Computed values

PBEsol (partly with r2SCAN force constants) + T-matrix and Boltzmann transport predicts that Pt at a substitutional site in cubic diamond (carbon) (charge state -1, 3 unpaired electrons, free-carrier scattering neglected) (remark: the same calculation in r2SCAN missed its lab check on dopants that give free carriers; leaves out scattering by the defect's spin or reorientation; from a small supercell, whose images affect the defect strongly) has a critical defect density nc for a 10% loss of lattice thermal conductivity (LTC) at 300 K of 1.3e+18 cm^-3 and a critical defect density nc for a 50% loss of lattice thermal conductivity (LTC) at 300 K of 1.8e+19 cm^-3. HSE06 (partly with r2SCAN force constants) + T-matrix and Boltzmann transport gives interstitial W in 4H-SiC (P63mc) (4H polytype, neutral, averaged over directions) (remark: the same calculation in r2SCAN missed its lab check; from a small supercell, whose images affect the defect strongly) a critical defect density nc for a 10% loss of lattice thermal conductivity (LTC) at 300 K of 7.2e+17 cm^-3 and a critical defect density nc for a 50% loss of lattice thermal conductivity (LTC) at 300 K of 1.5e+19 cm^-3.